[DFT (LDA)] orthorhombic RbLiI2 (Cmcm, No. 63): CBM effective mass = 0.30 m_0
[mBJ] tetragonal Zn2GeSiN4 (I-4, No. 82): CBM effective mass = 0.30 m_0